| compound | space group | case | functional | result |
|---|---|---|---|---|
| VTa2Se4 | C2/m | - | PBEsol+DMFT | largest long-lived d-shell local moment in the paramagnetic state 2.556 μB; largest instantaneous d-shell magnetic moment 2.842 μB |
| orthorhombic IrCoTa | Pmm2 | - | PBEsol+DMFT | largest long-lived d-shell local moment in the paramagnetic state 0.255 μB; largest instantaneous d-shell magnetic moment 1.481 μB; QP mass enhancement 1.286 |
| orthorhombic Ti$_{2}$TaC | Cmmm | - | PBEsol+DMFT | largest long-lived d-shell local moment in the paramagnetic state 0.105 μB; largest instantaneous d-shell magnetic moment 1.583 μB; QP mass enhancement 1.103 |
| orthorhombic InNiCoSb | Pmma | -1.5% (100) biaxial strain | PBEsol+DMFT | largest long-lived d-shell local moment in the paramagnetic state 0.434 μB; largest instantaneous d-shell magnetic moment 1.420 μB; QP mass enhancement 1.668 |
| LN-type zinc metatitanate | - | +1.2% uniaxial strain parallel to [0001] | PBEsol+DMFT | largest long-lived d-shell local moment in the paramagnetic state 0.044 μB; largest instantaneous d-shell magnetic moment 1.170 μB |
| FePt4PdAs | P4/mmm | on the lattice of FePt4PdP | PBEsol+DMFT | largest long-lived d-shell local moment in the paramagnetic state 3.012 μB; largest instantaneous d-shell magnetic moment 3.126 μB |
| cubic GaMnMo$_{4}$Se$_{8}$ | F$\bar{4}$3m | -1% (111) biaxial strain | PBEsol+DMFT | largest long-lived d-shell local moment in the paramagnetic state 3.256 μB; largest instantaneous d-shell magnetic moment 3.424 μB |
| cubic InAuPdZr | F$\bar{4}$3m | +2% (111) biaxial strain | PBEsol+DMFT | largest long-lived d-shell local moment in the paramagnetic state 0.012 μB; largest instantaneous d-shell magnetic moment 0.714 μB; QP mass enhancement 1.006 |
| orthorhombic PdNiLa$_{4}$N$_{4}$ | Cmmm | +2.4% (001) biaxial strain | PBEsol+DMFT | largest long-lived d-shell local moment in the paramagnetic state 0.000 μB; largest instantaneous d-shell magnetic moment 0.767 μB; QP mass enhancement 1.010 |
| TiWPt2Al4 | Pmm2 | - | PBEsol+DMFT | largest long-lived d-shell local moment in the paramagnetic state 0.158 μB; largest instantaneous d-shell magnetic moment 1.647 μB; QP mass enhancement 1.066 |
| orthorhombic Ni$_{4}$PdCo$_{2}$Ru | Pmmm | - | PBEsol+DMFT | largest long-lived d-shell local moment in the paramagnetic state 0.887 μB; largest instantaneous d-shell magnetic moment 1.664 μB; QP mass enhancement 2.078 |
| 1T-vanadium disulfide | P$\bar{3}$m1 | -1% (10$\bar{1}$0) biaxial strain | PBEsol+DMFT | largest long-lived d-shell local moment in the paramagnetic state 0.351 μB; largest instantaneous d-shell magnetic moment 1.818 μB; QP mass enhancement 1.350 |